DFT results

compound  case  functional  proportion of Pd 4d character in the extra electron's orbital in the optimised anion structure [%]  proportion of Cl 3p character in the extra electron's orbital in the optimised anion structure [%]  proportion of N 2p character in the extra electron's orbital in the optimised anion structure [%]  root-mean-square radius of the excess electron's orbital at the optimized anion geometry [Å]
gaseous PdCl2(tmeda)  name: dichloro(tetramethylethylenediamine)palladium  ωB97M-V//ωB97X-D3(BJ)  55  25  12  2.0